| Crystal | Space group | System | Theory | Remark | Result |
|---|---|---|---|---|---|
| tetragonal SrZn₂Al₂ | I4/mmm, #139 | - | DFT (PBEsol) | - | c-axis resistivity–mean free path product 14.24 10⁻¹⁶ Ω m² |
| trigonal HgZn₃S₃Te | P3m1, #156 | - | r2SCAN meta-GGA | doubtful: the gap is so narrow that the bands may be inverted | electron band mass 0.11 m₀ |
| orthorhombic TaTiN₂ | Pmn2₁, #31 | in the TaWN₂ lattice | rMS-RPBEl | - | density of states within about 0.2 eV of the Fermi energy 0.612 states/eV per atom |
| trigonal NaLiZnSe₂ | P3m1, #156 | - | SCAN+rVV10 | - | calculated E_g 1.70 eV |